First-principles data

When a Si atom (in SiH3; bonded to 3 H, and to 3 Ta of the surface; one of 2 alike) of the adsorbed product of the step Si2H6 → SiH3* + SiH3* on bare Ta(110) slab (coverage 0.81 per nm²) is calculated with RPBE ΔSCF on r2SCAN+rVV10 geometries (remark: not checked against measurements; the product may have lower forms), the EB(Si 2p3/2) + Φ(adsorbate-free surface) − EB(Si 2p3/2, Si bonded to 3 H and Si in Si2H6 gas) is -2.41 eV.
When a Si atom (in C4H12NO3Si; bonded to H, O and N, and to O of the surface) of the adsorbed product of the step O-SiH2(NEt2)* + O3 → O-SiH(NEt2)(OOOH)* (earlier: SiH2(NEt2)2 binds at O-H and loses NEt2 as HNEt2) on α-cristobalite SiO2(101) slab with single (Q3) silanols at a coverage of 4.9 nm⁻² (coverage 0.61 per nm²) is calculated with r2SCAN ΔSCF on r2SCAN+rVV10 geometries (remark: not checked against measurements; the product may have lower forms), the Si 2p3/2 core-level binding-energy shift relative to Si bonded to 2 H and 2 N in gaseous SiH2(NEt2)2 is 1.76 eV, the initial-state part of the Si 2p3/2 shift (relative to Si bonded to 2 H and 2 N in gaseous SiH2(NEt2)2) is 2.14 eV and the final-state (screening) part of the Si 2p3/2 shift (relative to Si bonded to 2 H and 2 N in gaseous SiH2(NEt2)2) is -0.38 eV.
When a Si atom (in H6NSi2; bonded to 3 H and N; one of 2 alike) of reacted trisilylamine (split into SiH3 (on Ge) and H6NSi2 (on Si)) on bare Si0.5Ge0.5(100), with buckled dimers (p(2×2)) (coverage 0.82 per nm²) is calculated with HSE06 ΔSCF on r2SCAN+rVV10 geometries (remark: not checked against measurements; one random arrangement of the alloy; other products may be lower), the Si 2p3/2 core-electron binding energy shift (ΔCEBE) relative to Si attached to 3 H and N in an isolated SiH3(NSi2H6) molecule is -1.49 eV.
We ran r2SCAN ΔSCF on r2SCAN+rVV10 geometries on a Si atom (bonded to 2 N and 2 C) of intact adsorbed SiMe2(NMe2)2 on am-HfO2 with a surface F concentration of 6.7 at./nm² (coverage 0.84 per nm²) (remark: not checked against measurements; one small patch, and a learned potential made the glass; the surface is metastable, as it has a lower form) and found that its change in Si 2p3/2 binding energy from that of Si bonded to 2 N and 2 C in bis(dimethylamino)dimethylsilane (BDMADMS) vapour is 1.55 eV, its initial-state part of the Si 2p3/2 shift (relative to Si bonded to 2 N and 2 C in gaseous SiMe2(NMe2)2) is 2.58 eV and its final-state (screening) part of the Si 2p3/2 shift (relative to Si bonded to 2 N and 2 C in gaseous SiMe2(NMe2)2) is -1.03 eV.